formula & space group & system & functional & remark & ionization potential (IP) [eV] \\
\hline
tetragonal MnO$_6$Sr$_2$Te & I4/m & (100) surface plane, 11.2-Å-thick slab & r2SCAN & not the ground state & 5.29 \\
monoclinic Br$_2$HfS$_2$ & C2/m & freestanding sheet, 1L nanosheet & HSE12 & - & 6.95 \\
F$_2$Fe & - & slab cut parallel to the (001) plane, around 10 angstroms thick, outermost fluorine swapped out for chlorine & PBEsol & - & 5.72 \\
hexagonal AgAs$_2$AuCa$_2$ & P$\bar{6}$m2 & (11$\bar{2}$0) surface plane, 8.8-Å-thick slab & HSE06 & - & 4.42 \\
trigonal Al$_2$O$_6$PbZr & P$\bar{3}$m1 & (10$\bar{1}$0) surface plane, 9.0-Å-thick slab & PBEsol & - & 4.64 \\
orthorhombic Pb$_2$S$_3$Sn & Pmmn & (010) surface plane, 18.6-Å-thick slab & HSE06 & - & 4.47 \\
monoclinic MoO$_4$Zn & P2/c & (001) surface plane, 7.3-Å-thick slab & PBEsol & - & 7.64 \\
ZrTeS4 & - & Se substituting for S (next to 2 Te and 1 Zr) in a sheet, 1 in 48 & LDA & doubtful: the cells may differ in a second way, such as a distortion that only some of them made, so their differences needn't come from the stated change & 6.34 \\
monoclinic SSeZr & P2/m & freestanding sheet, 3-layer stack & HSE06+D3 & - & 6.45 \\
monoclinic NaS$_2$Sb & - & (001) surface plane, 14.2-Å-thick slab & HSEsol & - & 5.13 \\
monoclinic Br$_6$Cd$_2$Sn & C2/m & freestanding sheet, 1L nanosheet & rVV10 & - & 6.58 \\
monoclinic manganese carbonate(001) & P2/c & 11.6 Å thick layer & r2SCAN & not the ground state & 5.66 \\
trigonal Hf$_2$Se$_6$Ti & P$\bar{3}$1m & freestanding sheet, 2-layer stack & MS1 & - & 5.53 \\
tetragonal MgN$_2$Zr & I4$_1$/amd & (110) surface plane, 7.9-Å-thick slab & r2SCAN & - & 3.79 \\
trigonal Bi$_2$CaZn$_2$ & P$\bar{3}$m1 & (10$\bar{1}$1) surface plane, 3.5-Å-thick slab & r2SCAN+SOC & - & 3.94 \\
Mg2HgZnTe4 & P3m1 & (11-20) surface, 9.0 Å film & HSEsol & - & 5.98 \\
monoclinic AlAs$_2$Ga$_3$N$_2$ & Cm & (010) surface plane, 7.1-Å-thick slab & LDA & - & 5.06 \\
trigonal AlAsInSb & P3m1 & (11$\bar{2}$0) surface plane, 4.3-Å-thick slab & PBEsol & - & 5.37 \\
trigonal AsB$_2$InP$_2$ & P3m1 & (11$\bar{2}$0) surface plane, 3.5-Å-thick slab & HISS & doubtful: this k-mesh is coarse for a metal & 6.18 \\
monoclinic Bi$_2$Sb$_2$Sc$_2$Te$_9$ & Cm & freestanding sheet, 1L nanosheet & r2SCAN+D3(BJ) & - & 5.29 \\
GaAlP2 & R-3m & (11-20) surface, 3.8 Å film & HISS+SOC & - & 5.73 \\
monoclinic Ag$_2$GeS$_3$ & P2$_1$/c & (001) surface plane, 11.7-Å-thick slab & HSE06 & - & 6.23 \\
rhombohedral F$_6$RuTl & R$\bar{3}$m & (11$\bar{2}$0) surface plane, 15.5-Å-thick slab & PBEsol & - & 7.69 \\
hexagonal CaCuSb & P6$_3$/mmc & (11$\bar{2}$0) surface plane, 6.6-Å-thick slab & HSE06 & - & 4.53 \\
monoclinic CuO$_3$V & Cm & (010) surface plane, 6.3-Å-thick slab & PBEsol & - & 4.99 \\
monoclinic AlInTe$_3$ & P2$_1$/c & (010) surface plane, 4.1-Å-thick slab & r2SCAN & - & 5.54 \\
Mg2CdO3 & Cc & (010) surface, 5.0 Å film & PBEsol & - & 5.42 \\
orthorhombic Cl$_3$HgTl & Pnma & (001) surface plane, 13.9-Å-thick slab & PBEsol & - & 6.35 \\
rhombohedral PSb & R3m & freestanding sheet, 1L nanosheet & TPSS & doubtful & 5.30 \\
orthorhombic Mg$_3$SSe$_2$ & Immm & (100) surface plane, 7.6-Å-thick slab & HSEsol & - & 5.77 \\
monoclinic S$_3$Sb$_4$Te$_3$ & P2/m & freestanding sheet, 2-layer stack & rVV10 & - & 5.21 \\
monoclinic Cl$_2$FRb & Cm & (010) surface plane, 4.6-Å-thick slab & HSE06 & - & 7.46 \\